Computed values

formula; system; functional; remark; r(Ti···Cl) of the scissile bond in the transition structure [angstrom]; forming Cl-H bond distance at the TS [angstrom]; ν‡ (magnitude of the imaginary frequency, fixed slab) [cm⁻¹]; total net Bader charge of the adsorbed species in the TS geometry [e]; zero-point vibrational energy correction to the forward reaction barrier [eV]
surface step TiCl4* + H* → TiCl3* + HCl* on the Al-terminated Al3Ti(110) surface carrying 17.1 preadsorbed H per nm²; lateral cell area: 1.4 nm²; rev-vdW-DF2; "the barrier may be far too high, as the path may not begin at the reactant's lowest pose; the surface itself rearranges; the layer rearranges into a higher form than its reference, and a lower one may exist; the search may have missed a lower arrangement of the layer"; 3.48; 1.34; 26; -1.14; -0.02